HSE06 on r2SCAN geometries run on amorphous InGaZnO_x (In/Ga/Zn molar ratio 2/1/2), Zn atom (bonded to 4 O at 1.88 to 2.12 Å), no defects, quench #2 (remark: such values missed their lab check; a learned potential made the glass) finished: ⁶⁷Zn NQCC (C_Q) = 31.2 MHz
HSE06 on r2SCAN geometries run on a-In-Zn-O (cation ratio In:Zn = 2:1), Zn atom (bonded to 4 O; 3.68 Å from the defect) at an O vacancy holding one H (charge +1; as H on metal; the missing O was bonded to 3 In; nearest metals In at 1.8 Å, In at 2.1 Å, In at 3.5 Å, In at 3.6 Å and In at 3.6 Å) (remark: such values missed their lab check; a learned potential made the glass; includes a lasting rearrangement of the glass; the sign means little, as η is near 1) finished: ⁶⁷Zn NQCC (C_Q) = -21.7 MHz
HSE06 on r2SCAN geometries run on a-InGaZnO4, Zn atom (bonded to 4 O and 1 H; to 4 O without the defect; 1.74 Å from the defect) at interstitial H (charge -1; as H on metal; nearest metals Zn at 1.6 Å, Zn at 1.7 Å, Zn at 3.0 Å, Ga at 3.1 Å and Zn at 3.2 Å) (remark: such values missed their lab check; a learned potential made the glass; usually not the lowest form at this charge) finished: ⁶⁷Zn NQCC (C_Q) = 33.2 MHz
LAK on r2SCAN geometries run on amorphous In-Ga-Zn oxide (In:Ga:Zn = 1:1:4), Zn atom (bonded to 4 O; 2.50 Å from the defect) at an O vacancy holding two H (charge +2; as one H on metal and a hydroxyl; the missing O was bonded to 1 In and 3 Zn; nearest metals Zn at 1.9 Å, Zn at 2.0 Å, Zn at 2.4 Å, In at 2.6 Å and Ga at 3.1 Å) (remark: such values missed their lab check; a learned potential made the glass) finished: ⁶⁷Zn NQCC (C_Q) = -20.2 MHz
LAK on r2SCAN geometries run on amorphous InGaZnO_x (In/Ga/Zn molar ratio 1/1/2), Zn atom (bonded to 4 O; 3.35 Å from the defect) at interstitial H (charge +1; as a hydroxyl; nearest metals Zn at 2.5 Å, Zn at 2.6 Å, In at 2.8 Å, Zn at 2.8 Å and Zn at 2.9 Å) (remark: such values missed their lab check; a learned potential made the glass) finished: ⁶⁷Zn NQCC (C_Q) = 26.7 MHz
DFT (r2SCAN) run on amorphous Ga-Zn oxide (Ga:Zn = 1:2), Zn atom (with a share of the trapped electrons; neighbours O at 2.05, 2.14 and 2.14 Å; nearest metal Ga at 2.46 Å; 2.31 Å from the defect) at interstitial H (charge -1; as a hydroxyl; nearest metals Ga at 2.3 Å, Zn at 2.3 Å, Zn at 2.4 Å, Zn at 2.6 Å and Zn at 2.7 Å) (remark: such values missed their lab check; a learned potential made the glass; metals trap two of the electrons, and in HSE06 such forms are almost never as stable as charge +1; includes a lasting rearrangement of the glass) finished: ⁶⁷Zn NQCC (C_Q) = -25.7 MHz, η_Q = 0.57
DFT (r2SCAN) run on amorphous In-Ga-Zn oxide (In:Ga:Zn = 2:2:1), Zn atom (bonded to 4 O; 3.67 Å from the defect) at interstitial H (charge -1; as H on metal; nearest metals In at 1.8 Å, In at 2.1 Å, Ga at 3.3 Å, Zn at 3.4 Å and In at 3.6 Å) (remark: such values missed their lab check; a learned potential made the glass; usually not the lowest form at this charge) finished: ⁶⁷Zn NQCC (C_Q) = 25.2 MHz, η_Q = 0.68
LAK on r2SCAN geometries run on amorphous In-Ga-Zn oxide (In:Ga:Zn = 5:1:6), Zn atom (bonded to 5 O; 3.16 Å from the defect) at interstitial H (charge -1; as H on metal; nearest metals Zn at 1.7 Å, In at 2.0 Å, In at 2.8 Å, In at 3.0 Å and Zn at 3.1 Å) (remark: such values missed their lab check; a learned potential made the glass; usually not the lowest form at this charge) finished: ⁶⁷Zn NQCC (C_Q) = -15.5 MHz